{"formula": "WAsS5", "sg": "C2/c", "xc": "DFT-HSE06", "E_form [eV/atom]": -0.07}
{"formula": "V2GaS4", "sg": "I4_1/amd, tetragonal", "xc": "DFT-PBEsol", "E_form [eV/atom]": -0.87}
{"formula": "C17H10N5O8S4", "sg": "P-1, triclinic", "xc": "HSE06+D3(BJ)", "remark": "doubtful: it includes the strain energy of another functional's geometry", "E_form [eV/atom]": -0.11}
{"formula": "Tl2MoBr5I", "sg": "I4mm", "xc": "DFT-PBEsol", "E_form [eV/atom]": -0.76}
{"formula": "Sr2CuN2O8", "sg": "C2/m, monoclinic", "xc": "MACE-MPA-0 (machine-learned potential)", "E_form [eV/atom]": -1.23}
{"formula": "Lu3NiGa2Al3", "sg": "P-62m, hexagonal", "xc": "TM", "remark": "doubtful: it includes the strain energy of another functional's geometry", "E_form [eV/atom]": -0.69}
{"formula": "Hf2MnCdC", "sg": "P4/mmm, tetragonal", "xc": "DFT-r2SCAN", "remark": "doubtful: a missing or small moment may come from starting with too little spin, or none", "E_form [eV/atom]": -0.27}
{"formula": "V2TiWS8", "sg": "Pmm2, orthorhombic", "xc": "HSE06+D3(BJ)", "E_form [eV/atom]": -1.14}
{"formula": "Al5PtNi2", "sg": "I4/mmm, tetragonal", "xc": "optPBE-vdW", "E_form [eV/atom]": -0.56}
{"formula": "Ti8Fe6CoIr", "sg": "I4/mmm", "xc": "r2SCAN+rVV10", "remark": "doubtful", "E_form [eV/atom]": -0.37}
{"formula": "TaV2Ni6Zn3", "sg": "Cmmm, orthorhombic", "xc": "DFT-PBEsol", "E_form [eV/atom]": -0.26}
{"formula": "magnesium sulphide", "sg": "P3m1, trigonal", "xc": "DFT-r2SCAN", "E_form [eV/atom]": -1.67, "experiment": "MgS (rock salt, Fm-3m): formation enthalpy = -346 kJ/mol"}
{"formula": "W2V2CN3", "sg": "Cmmm, orthorhombic", "xc": "DFT-PBEsol", "E_form [eV/atom]": -0.48}
{"formula": "Re3ZrS4Te4", "sg": "R3m", "xc": "DFT-PBEsol", "E_form [eV/atom]": -0.58}
{"formula": "NbWSe5", "sg": "P2_1/m, monoclinic", "xc": "TM", "remark": "doubtful: it includes the strain energy of another functional's geometry", "E_form [eV/atom]": -0.62}
{"formula": "InHgGaF6", "sg": "P312, trigonal", "xc": "DFT-r2SCAN", "E_form [eV/atom]": -2.20}